Calculated properties

A neutral Y antisite on the Ru site (YRu) in H6 K1 Ru1 Y1 (space group F-43m, cubic) (72 atoms per supercell) was studied in HSE06, where its computed widest gap in the density of states around EF equals 1.682 eV, its computed gap between the highest occupied and lowest unoccupied levels equals 1.682 eV and its net spin magnetisation per cell equals 1 Bohr magnetons.

Within r2SCAN, As incorporated on the Ga sublattice (AsGa) in zinc-blende GaN (space group F-43m, cubic) (1 out of 16) is found to have a computed widest gap in the density of states around EF of 1.364 eV and a computed gap between the highest occupied and lowest unoccupied levels of 1.016 eV. As measured, undoped GaN (zincblende, F-43m) has a band gap of 3.3 eV (0 K, direct).

As incorporated on the O sublattice (AsO) (4-fold site) in In2 O7 Si2 (space group Fd-3m, cubic) (1 out of 28) was studied in HSE06 (remark: doubtful), where its computed widest gap in the density of states around EF equals 1.259 eV and its computed gap between the highest occupied and lowest unoccupied levels equals 1.259 eV.

A neutral Cs vacancy (VCs) in Br2 Cs1 Tl1 (space group R-3m, rhombohedral) (28 atoms per supercell) was studied in HSE06 (remark: doubtful: the k-mesh, or the interpolation on it, may be too coarse), where its computed widest gap in the density of states around EF equals 3.778 eV.

A neutral Cu interstitial (Cu_i) in Cd2 S6 Te1 Zn5 (space group R3m, rhombohedral) (42 atoms per supercell) was studied in HSE06, where its computed widest gap in the density of states around EF equals 1.300 eV and its computed gap between the highest occupied and lowest unoccupied levels equals 0.000 eV.

Within DSH, Mn incorporated on the Cd sublattice (MnCd) in C1 Cd1 N2 (space group R-3m, rhombohedral) (6.25% Mn substitution) is found to have a computed widest gap in the density of states around EF of 4.398 eV, a computed gap between the highest occupied and lowest unoccupied levels of 4.398 eV, a net spin magnetisation per cell of 5 Bohr magnetons and a maximum atom-resolved spin moment of 4.586 Bohr magnetons.

Within DD-PBE0, InGaO3 II is found to have a computed widest gap in the density of states around EF of 3.922 eV and a computed gap between the highest occupied and lowest unoccupied levels of 3.922 eV. Experiment gives InGaO3 (β-Ga2O3 type, C2/m) a band gap of 3.3 eV (approximate).

Within BEEF-vdW, Cl incorporated on the Se sublattice (ClSe) (site 2 of 3) in Pb3 S1 Se3 Sn1 (space group Pmm2, orthorhombic) (1 out of 12) is found to have a computed widest gap in the density of states around EF of 0.248 eV and a computed gap between the highest occupied and lowest unoccupied levels of 0.000 eV.

Ga incorporated on the Sn sublattice (GaSn) in thoreaulite (Ta2SnO6) (1 out of 4) was studied in HSE06, where its computed widest gap in the density of states around EF equals 1.731 eV, its computed gap between the highest occupied and lowest unoccupied levels equals 1.731 eV, its net spin magnetisation per cell equals 1 Bohr magnetons and its maximum atom-resolved spin moment equals 0.191 Bohr magnetons.

Vanadium incorporated on the Cr sublattice in Cl6 Cr1 Na1 Rb2 (space group Fm-3m, cubic) (1 out of 4) was studied in HSE06 (remark: doubtful), where its computed widest gap in the density of states around EF equals 2.980 eV.

Within r2SCANh, BaAgCrTe3 (space group P21/m) (remark: doubtful) is found to have a computed widest gap in the density of states around EF of 0.567 eV and a computed gap between the highest occupied and lowest unoccupied levels of 0.567 eV.

ScSb5Se3Te6 (space group P1) was studied in GW (G0W0@PBEsol), where its computed widest gap in the density of states around EF equals 0.711 eV and its computed gap between the highest occupied and lowest unoccupied levels equals 0.711 eV.

Se incorporated on the Br sublattice (SeBr) (site 2 of 2) in Br6 K2 Rb1 Sb1 (space group R3, rhombohedral) (1 out of 18) was studied in HSE06, where its computed widest gap in the density of states around EF equals 2.606 eV, its computed gap between the highest occupied and lowest unoccupied levels equals 0.896 eV, its net spin magnetisation per cell equals 1 Bohr magnetons and its maximum atom-resolved spin moment equals 0.177 Bohr magnetons.

N4 Sc2 Sn1 Zn1 (space group Pm, monoclinic) was studied in DD-r2SCANH, where its computed widest gap in the density of states around EF equals 2.279 eV and its computed gap between the highest occupied and lowest unoccupied levels equals 2.279 eV.

LuAgTe2 (space group P-3m1) was studied in HSE06, where its computed widest gap in the density of states around EF equals 1.333 eV and its computed gap between the highest occupied and lowest unoccupied levels equals 1.333 eV.

Within rVV10, a neutral Cl antisite on the Br site (ClBr) (site 1 of 2) in Br2 Cl2 Re1 (space group Immm, orthorhombic) (30 atoms per supercell) is found to have a computed widest gap in the density of states around EF of 0.546 eV and a computed gap between the highest occupied and lowest unoccupied levels of 0.546 eV.

Within TASK, W incorporated on the Nb sublattice (WNb) in Nb3 Sb2 Te5 (space group I-43m, cubic) (1 out of 12) is found to have a computed widest gap in the density of states around EF of 1.148 eV and a computed gap between the highest occupied and lowest unoccupied levels of 0.000 eV.

Within HSE06, a neutral S vacancy (site 1 of 3) in Sn3Ge4S3Te4 (space group Cm) (42-atom cell) is found to have a computed widest gap in the density of states around EF of 0.371 eV and a computed gap between the highest occupied and lowest unoccupied levels of 0.050 eV.

In3 N8 Sc4 Y1 (space group P2/m, monoclinic) was studied in HSE06, where its computed widest gap in the density of states around EF equals 2.141 eV and its computed gap between the highest occupied and lowest unoccupied levels equals 2.141 eV.

Within r2SCAN, S incorporated on the Te sublattice (STe) in K2 Na2 Se1 Te1 (space group P4mm, tetragonal) (1 out of 8) is found to have a computed widest gap in the density of states around EF of 2.521 eV and a computed gap between the highest occupied and lowest unoccupied levels of 2.521 eV.

Within GW (G0W0@r2SCAN), a neutral W vacancy (VW) in Ca1 O4 W1 (space group C2/c, monoclinic) (24 atoms per supercell) (remark: doubtful) is found to have a computed widest gap in the density of states around EF of 3.369 eV.

Within LDA, B incorporated on the Ga sublattice (BGa) (next to 4 As) in Al4 As5 Ga2 Sb1 (space group R3, rhombohedral) (1 out of 8) is found to have a computed widest gap in the density of states around EF of 0.532 eV and a computed gap between the highest occupied and lowest unoccupied levels of 0.532 eV.

Within HSE06, Se incorporated on the As sublattice (SeAs) (site 7 of 7) in Al1 As7 Ga5 In1 (space group Cm, monoclinic) (1 out of 21) is found to have a computed widest gap in the density of states around EF of 1.082 eV and a computed gap between the highest occupied and lowest unoccupied levels of 0.000 eV.

F substituting for O (next to 1 Ge and 1 Si) in GeSiN2O (space group Pc) (1 in 8) was studied in r2SCAN, where its computed widest gap in the density of states around EF equals 1.388 eV and its computed gap between the highest occupied and lowest unoccupied levels equals 0.999 eV.